Crystal & Symmetry & Case & Theory & Remark & Result \\
\hline
wurtzite AlN & P63mc & vacancy of Al, in its lowest form at each charge & HSE06 hybrid DFT & not checked against measurements & (1-/2-) thermodynamic transition level above the valence band edge 2.39 eV; pressure coefficient of the (-1/-2) transition level relative to the valence band maximum 11 meV/GPa; pressure coefficient of E$_C$ − ε(-1/-2) 33 meV/GPa \\
dissociation of NH$_2$OH into H$_2$NO and H in the gas phase & - & parent molecule: hydroxylamine & B2GP-PLYP-D3(BJ)//ωB97X-D3(BJ) & not checked against measurements & bond dissociation energy at 0 K 3.09 eV \\
the gas-phase reaction HfCl3(NiPr2) → HfHCl3 + iPrN=CMe2 & - & - & ωB97M-V//PBE0-D3(BJ) & not checked against measurements & heat of reaction at 298 K (ΔH, negative if exothermic) 210.3 kJ/mol; ΔG$_r$ at 298 K and 1 bar 152 kJ/mol; ΔG$_r$ at 500 K and 1 bar 110 kJ/mol; ΔG$_r$ at 700 K and 1 bar 69 kJ/mol \\
(0001) face of beta-Si$_3$N$_4$ carrying 6.0 NH$_2$ and 6.0 NH groups per square nanometer & - & etch step (*N)2(*NH)Si(OH) + H2O(g) → (*N)2Si(OH)2···*NH2 (H2O adding across the Si-N back bond (to *NH), with a neighbouring group of the surface as the proton's relay), 1.50 nm² surface cell & r2SCAN+rVV10 & charges from the smooth valence density & partial charge (Bader) on the reacting silicon at the transition state 3.14 e; partial charge (Bader) on the reacting oxygen at the transition state -1.48 e \\
Mo(CH$_3$)Cl$_4$(a) → MoCl$_4$(a) + CH$_3$(a) on the molybdenum (321) surface & - & - & rev-vdW-DF2 & this method missed its lab check; only an estimate, as no saddle converged & transition-state energy relative to the adsorbed reactant 0.18 eV \\
InP & - & Ir replacing In, net magnetization 0 μB (q = +2), 1 μB (q = +1) & DD-r2SCAN & such values missed their lab check & Franck–Condon relaxation energy in charge state +2 after a vertical transition from charge state +1 0.17 eV; Huang–Rhys factor S for relaxation in charge state +2 from the geometry of charge state +1 10; effective phonon energy ħΩ in charge state +2, along the +2/+1 configuration coordinate 15 meV; Franck–Condon relaxation energy in charge state +1 after a vertical transition from charge state +2 0.18 eV; Huang–Rhys factor S for relaxation in charge state +1 from the geometry of charge state +2 10; effective phonon energy ħΩ in charge state +1, along the +2/+1 configuration coordinate 15 meV \\
AlCo & Pm$\bar{3}$m & diffusion of interstitial S, highest saddle point along the three-dimensional migration path, S adjacent to 2 Co and 3 Al & r2SCAN meta-GGA & run without spin, though r2SCAN would give the crystal moments & lower vibrational energy ħω of S perpendicular to the migration path (host atoms fixed) 62 meV; vibrational quantum of S for the higher of two modes orthogonal to the reaction coordinate (rigid host) 68 meV \\
reaction Ru(dmbd)(CO)2* → Ru(dmbd)(CO)* + CO* on Ru(10-11) & - & dmbd: 2,3-dimethylbutadiene & rev-vdW-DF2 & this method missed its lab check & transition-state energy relative to the adsorbed reactant 0.28 eV \\
Ni$_2$Si & Pnma & antisite Si on the Ni sublattice, Ni 4c site with nearest-neighbor Si at 2.29 Å & RPBE + defect scattering theory & not checked against measurements & orientationally averaged specific residual resistivity (dilute limit) 20.7 μΩ cm per at.% \\
bare NiAl(110) following oxygen adsorption, 8.7 × 10¹⁴ cm⁻² O added & - & 0.92 nm² surface cell & RPBE//r2SCAN+rVV10 & a rebuilt layer, which a real surface needn't reach; r2SCAN+rVV10 missed its lab check on level shifts; r2SCAN+rVV10's magnetism here may be an artefact & E$_{vac}$ − E$_F$ 4.96 eV; modification-induced work function change, ΔΦ 0.34 eV \\
alpha-quartz SiO$_2$ & - & F–Ge complex ($\mathrm{F_{i}}$–$\mathrm{Ge_{Si}}$), charge -1, atom: O with 1 Si at 1.62 Å and 1 Ge at 1.79 Å, 1.8 Å from the defect & HSE06 ΔSCF on r2SCAN geometries & such values missed their lab check & O 1s core-level binding energy shift from the defect-free crystal -1.89 eV \\
clean W(110) & - & MoCl5 adsorbed on a full inhibitor layer of benzaldehyde (bound by benzaldehyde → C7H5O* + ½ H2; 2.0 per nm²), less one molecule per cell,, 1.48 nm² supercell & transition-state theory on optB88-vdW//r2SCAN+rVV10 & not checked against measurements; with estimated vibrations & Arrhenius activation energy for molecular desorption (400 °C) 6.00 eV; log10 of the first-order rate constant for molecular desorption in s⁻¹ at 250 °C -39.1; log10 of the first-order rate constant for molecular desorption in s⁻¹ at 400 °C -26.2; log10 of the first-order rate constant for molecular desorption in s⁻¹ at 550 °C -18.1 \\
isolated neutral O–Na diatomic system & - & lowest-lying state found, measured from the free-atom dissociation limit & scalar-relativistic MP2 & not checked against measurements & two-body interaction energy at 0.3 Å separation 946.8 eV; two-body interaction energy at 0.35 Å separation 657.3 eV; two-body interaction energy at 0.4 Å separation 463.3 eV; two-body interaction energy at 0.45 Å separation 331.1 eV; two-body interaction energy at 0.5 Å separation 239.7 eV; two-body interaction energy at 0.6 Å separation 131.1 eV \\
non-crystalline TiO$_2$ with 4.1 surface OH groups per square nanometer & - & reaction [C2H5O]* + MoO2Cl2 → Cl* + [C2H5O]MoO2Cl at a full inhibitor layer of ethanol (bound by EtOH + OH* → C2H5O* + H2O; 4.1 per nm²), 1.46 nm² supercell, gas pressure 10 Pa & transition-state theory on ωB97M-V//r2SCAN+rVV10 & not checked against measurements; in the adsorbed product the ligand only bridges to the surface; no saddle was found; one patch of a glass that a learned potential made; the products lie above the transition state; with estimated vibrations & log10(net TOF / s⁻¹) at 250 °C, without competing reactions 4.1; log10(net TOF / s⁻¹) at 400 °C, without competing reactions 4.1; log10(net TOF / s⁻¹) at 550 °C, without competing reactions 4.0 \\
monoclinic HfO$_2$ & - & Co in an interstitial position, spin state with total moment 2 μB for defect charge +1 and 1 μB for defect charge 0, metastable form of the defect at charge +1 & r2SCAN meta-GGA & the host also self-traps holes; such energies were too low in their lab check & vertical emission energy for radiative capture of a hole by the defect in charge state 0 2.27 eV \\
the gas-phase reaction BH2Ph → BH2 + Ph & - & - & ωB97M(2)//PBE0-D3(BJ) & not checked against measurements & bond dissociation enthalpy, ΔH_298 510.8 kJ/mol \\
the gas-phase reaction HfCp(NMe2)3 + H2O → HfCp(NMe2)2(OH) + HNMe2 & - & - & transition-state theory on r2SCAN-D4//PBE0-D3(BJ) & not checked against measurements; the reactants first form a complex; the barrier from the reactants' complex may be much higher & log10 of the rate per molecule in s⁻¹ at a co-reactant partial pressure of 100 Pa and 200 °C 2.7; log10 of the rate per molecule in s⁻¹ at a co-reactant partial pressure of 100 Pa and 300 °C 2.5; log10 of the rate per molecule in s⁻¹ at a co-reactant partial pressure of 100 Pa and 400 °C 2.4 \\
SiN(CH3)2 adsorbed on Si-terminated MnP-type RhSi(011) (axes b < a < c) & - & - & rev-vdW-DF2 & - & net charge of the adsorbed species by Bader analysis 0.10 e; adsorption-induced work function change at a coverage of one adsorbate per 1.58 nm² -0.55 eV; wavenumber of the stiffest harmonic adsorbate mode 3009 cm^-1 \\
L12 Ir$_3$Ti & Pm$\bar{3}$m & - & HSE06 hybrid DFT & not checked against measurements & areal ballistic conductance for transport normal to the (001) plane 0.816 ×10¹⁵ S/m²; areal ballistic conductance for transport normal to the (110) plane 0.778 ×10¹⁵ S/m²; areal ballistic conductance for transport normal to the (111) plane 0.788 ×10¹⁵ S/m²; orientation-averaged ballistic conductance per unit area 0.794 ×10¹⁵ S/m² \\
bare Cu(111) & - & reaction Hf(NMe2)4 → Hf(NMe2)3* + NMe2* (Hf(NMe2)4 = tetrakis(dimethylamido)hafnium) at a full inhibitor layer of diethyl sulfide (bound by Et2S → C4H9S* + ½ H2; 2.7 per nm²), 1.48 nm² cell, gas at 10 Pa & transition-state theory on optB88-vdW//r2SCAN+rVV10 & not checked against measurements; from a constrained structure, not a true saddle; the inhibitors move aside, over an unknown barrier; with estimated vibrations & log10 of the rate constant from the adsorbed state in s⁻¹ at 250 °C -3.8 \\
tetragonal (P42/nmc) phase of Hf$_{0.5}$Zr$_{0.5}$O$_2$ doped with Sr on 3.12% of cation sites, with 1.56% of the O sites vacant for charge compensation & - & epitaxial constraint: polar phase (001), biaxial strain -3%, orientation of lowest energy for this phase, 1 SQS, Zr$_{16}$Hf$_{15}$SrO$_{63}$ & r2SCAN+rVV10 & - & mean Born dynamical charge of Sr 2.65 e; mean Born dynamical charge of Hf 5.27 e; mean Born dynamical charge of Zr 5.40 e; mean Born dynamical charge of O -2.67 e \\
gaseous MoBr2(CO)4 & - & name: dibromotetracarbonylmolybdenum & binary-encounter-Bethe (BEB) theory on Hartree-Fock orbitals with an ωB97M-V threshold & not checked against measurements; Hartree-Fock's electronic state may differ from DFT's & total electron-impact ionization cross section at 70 eV 21.6 Å²; total electron-impact ionization cross section at 100 eV 21.4 Å²; total electron-impact ionization cross section at 200 eV 17.4 Å²; total electron-impact ionization cross section at 500 eV 10.5 Å²; total electron-impact ionization cross section at 1000 eV 6.44 Å² \\
InGaZnO$_4$ in the amorphous state & - & O atom (bonded to 3 In and 1 Zn; 3.64 Å from the defect) at interstitial H (charge -1; as a hydroxyl; nearest metals Ga at 2.3 Å, Ga at 2.4 Å, Zn at 2.4 Å, In at 2.6 Å and Zn at 2.7 Å) & r2SCAN meta-GGA & such values missed their lab check; a learned potential made the glass; it may ionize in a larger cell; metals trap two of the electrons, and in HSE06 such forms are almost never as stable as charge +1; includes a lasting rearrangement of the glass; the sign means little, as η is near 1 & ¹⁷O C_Q -2.67 MHz; EFG asymmetry parameter η 0.94 \\
amorphous Ga-Zn-O with Ga:Zn = 2:1 & - & O atom (of those within 4 Å) whose 1s level changes most at an O vacancy (charge +2) & LAK ΔSCF on r2SCAN geometries & not checked against measurements; a learned potential made the glass; without the cell's charged background, about 0.2 eV higher per unit of positive charge; some sites include a lasting rearrangement of the glass & O 1s core-level shift (CLS) averaged over 6 sites and referenced to the mean O binding energy in the defect-free film 0.33 eV; minimum ΔE$_B$(O 1s) over 6 sites, referenced to the mean for O in the defect-free film 0.00 eV; O 1s core-level binding energy shift relative to the O average in the defect-free film (maximum over 6 sites) 1.10 eV \\